Calculated properties

- UAsSb [P4/nmm, #129], neutral antimony-on-arsenic antisite defect, 24-atom cell, from the pure elements: DFT-r2SCAN (remark: doubtful: it includes the strain energy of another functional's geometry) defect formation enthalpy ΔH_f 1.42 eV
- CdO [P63mc], neutral H interstitial, 32-atom cell, O-rich: DFT-HSE06 (remark: doubtful: it includes the strain energy of another functional's geometry) defect formation enthalpy ΔH_f 0.05 eV
- BaCaPd10 [Pmmm, #47], neutral vacancy on the palladium sublattice (site 3 of 5), 24-atom cell, from the pure elements: BLYP (remark: doubtful: it includes the strain energy of another functional's geometry) defect formation enthalpy ΔH_f 0.26 eV
- Mn6IrCo [P-6m2, #187], neutral vacancy on the manganese sublattice (site 2 of 2), 24-atom cell, from the pure elements: DFT-r2SCAN defect formation enthalpy ΔH_f 2.23 eV
- CdHg5Te6 [P1, #1], neutral hydrogen interstitial, 24-atom cell, from the pure elements: DFT-r2SCAN defect formation enthalpy ΔH_f 1.34 eV
- MgPrNi4 [F-43m], neutral Mg-on-Ni antisite, 24-atom cell, from the pure elements: mBEEF (remark: doubtful: it includes the strain energy of another functional's geometry) defect formation enthalpy ΔH_f 0.55 eV
- RbGeBr2I [P21/m, #11], neutral iodine-on-germanium antisite defect, 30-atom cell, from the pure elements: DFT (LDA) (remark: doubtful: it includes the strain energy of another functional's geometry) defect formation enthalpy ΔH_f 0.51 eV
- Zr2Sn [I4/mmm, #139], neutral zirconium interstitial, 27-atom cell, Sn-rich: DFT-r2SCAN defect formation enthalpy ΔH_f 5.71 eV
- PbBiVO5 [P-1, #2], neutral vacancy on the vanadium sublattice, 32-atom cell, from the pure elements: DFT-PBEsol defect formation enthalpy ΔH_f 12.51 eV
- ScTi2Co3 [P4/mmm, #123], neutral vacancy on the scandium sublattice, 24-atom cell, from the pure elements: DFT-r2SCAN (remark: doubtful) defect formation enthalpy ΔH_f 3.61 eV
- Mg8AuAl2 [Immm, #71], neutral vacancy on the gold sublattice, 44-atom cell, from the pure elements: DFT-PBEsol defect formation enthalpy ΔH_f 1.90 eV
- PdCu2Se4 [Imma, #74], neutral vacancy on the selenium sublattice (next to 2 Cu and 2 Pd), 28-atom cell, from the pure elements: r2SCAN+D3(BJ)-ATM defect formation enthalpy ΔH_f 1.10 eV